DFT results

polar orthorhombic (Pca21) Hf0.75Zr0.25O2 with Ga on 6.25% of the cation sites and compensating vacancies on 1.56% of the O sites, stress-free, one quasi-random Hf23Zr7Ga2O63 cell, single domain, axis 1 the long one and 3 along the polarization as counted from fluorite by r²SCAN+rVV10 (remark: not checked against measurements) => C44 80 GPa, C55 72 GPa, C66 112 GPa
the reaction Ti(N(CH3)2)2(CH3)Cl* → Ti(N(CH3)2)2Cl* + CH3* on Al-terminated Al3Ti(110) by rev-vdW-DF2 => Ti-C bond length in the transition state (breaking bond) 3.38 Å, magnitude of the imaginary vibrational wavenumber at the saddle point, slab kept rigid 47 1/cm, net atomic Bader charges summed over the adsorbate in the transition state -1.62 e, ZPE correction to the forward barrier -0.03 eV
(La,Si):ZrO2, tetragonal P42/nmc, 12.5% La plus 6.25% Si cation-site substitution with compensating vacancies on 3.12% of O sites, fully relaxed Zr26La4Si2O62 supercell, one special quasi-random structure by r²SCAN+rVV10 (remark: this method missed its lab check; the tetragonal cell is distorted, and is tetragonal only on average) => tr(ε^S)/3 (static, relative) 27.5, smallest principal component of the clamped static dielectric tensor 25.4, median principal value of the static relative permittivity tensor, constant strain 27.2, highest principal static relative permittivity at constant strain 29.9
TaCl5 adsorbed on bare Rh(111), coverage 1.01 per nm², intact by vdW-DF2 => shortest bond length between an Ta atom of the adsorbate and an Rh atom of the surface 2.62 Å